Calculated properties

Within LAK, Re2NbTaSi8 in P-1 (remark: doubtful: it includes the strain energy of another functional's geometry) is found to have an energy of mixing from NbReSi4 and TaReSi4 in the C2/m structure of -0.274 meV/atom.